Simulation summary

## Ga in place of one Si atom 4.5 Å below the Si-terminated CoSi2(111) surface
rev-vdW-DF2 results
height of Ga relative to the top atomic plane of the clean surface: -4.51 Å
Ga off-centering distance: 0.03 Å
nearest Ga–Co separation: 2.37 Å
nearest Ga–Si separation: 2.68 Å
QTAIM charge of Ga: 0.42 e
maximum displacement of the host atoms: 0.07 Å